[r2SCAN] ScHfZnIn in P4mm, (110) surface, 8.9 Å film: mean distance to the nearest neighbour = 2.871 Å, distance between the film's outermost nuclei = 7.183 Å, shortest distance between two atoms = 2.723 Å
[HSE06] SrCa₃Zn in Cm, #8 (remark: doubtful: it includes the strain energy of another functional's geometry): energy of formation = -0.06 eV/atom
[PBEsol] Pb₄SnSTe₄(010) surface in Cm, #8, thickness t = 6.9 Å: ionization energy = 4.41 eV
[r²SCAN+SOC] Sc2Cu2Sn in Cmmm, (100) surface, 8.3 Å film: work function = 4.20 eV
[PET-OMat-S (machine-learned potential)] Ce₃FeAlS₇ in P6₃, #173, neutral S vacancy defect (VS) (site 1 of 3), relative to the pure elements, supercell of 24 atoms: defect formation energy = 3.52 eV
[GFN1-xTB (tight binding)] 1T-niobium disulfide, Ni-for-Nb substitution (NiNb), 1-in-9 replacement (remark: doubtful: it relaxed to a cell whose proportions differ from the given one's by over 8%): density of states within about 0.4 eV of the Fermi level = 0.899 states/eV per atom
[r2SCAN] La₂SnSe₅(100) surface in Pbam, #55, thickness t = 12.1 Å: density of states within about 0.2 eV of the Fermi level = 0.105 states/eV per atom
[MACE-MPA-0 (machine-learned potential)] La2Ru2Ga2C in C2/m: bulk modulus = 74 GPa
[HSE06] RhSbS3, Ni substituting for Rh in a sheet, 1 in 8 (remark: doubtful: the moment doesn't fit the electron count, so bands are partly filled on this k-mesh): calculated widest gap near the Fermi level = 0.933 eV, calculated gap between filled and empty levels = 0.000 eV, net spin moment of the cell = 1.5 μB, largest spin moment on one atom = 1.487 μB
[LDA] CoPt2Ni3 in P-3m1, (10-10) surface, 6.8 Å film (remark: doubtful: it includes the strain energy of another functional's geometry): surface energy = 2.75 J/m2
[HSE06] AgSn2Sb in R-3m, (11-20) surface, 8.4 Å film: calculated band gap = 0.00 eV
[MACE-MPA-0 (machine-learned potential)] CsAgCl3 in I4/mmm, Rb substituting for Cs, 1 in 6: substitution energy = 0.17 eV
[HISS] Cd₅SSe₂Te₂(010) surface in Cm, #8, thickness t = 4.4 Å: calculated band gap = 3.10 eV
[r2SCAN] Sr₄Ni₂Pt₆Si₃Ge₅ in Fmm2, #42: mean distance from Ge to its 4 nearest neighbours = 2.499 Å
[MACE-MPA-0 (machine-learned potential)] Cu₄Ga₃AlO₈ in P3̄m1, #164: bulk modulus = 143 GPa
[r2SCAN] CoNi₂Zn(100) surface in I4/mmm, #139, thickness t = 3.5 Å: net moment = 0.76 μB/atom